| crystal | symmetry | case | theory | remark | Seebeck coefficient at 600 K and a carrier concentration of 1e+18 cm⁻³ [μV K⁻¹] | Seebeck coefficient at 600 K and a carrier concentration of 1e+19 cm⁻³ [μV K⁻¹] |
|---|---|---|---|---|---|---|
| Cd2Sn2AsP3 | No. 5 | electrons | r2SCAN with spin–orbit coupling | The undoped crystal's own electrons and holes change the coefficient by 10 μV/K or more up to 10¹⁸ per cm³ at 900 K, and the second set's often at heavier doping and lower temperature too. Those values hang on the gap, and on giving electrons and holes the same relaxation time. r2SCAN usually makes a gap too narrow. HSE06 gives these bands a gap of 0.99 eV | -241 | -96 |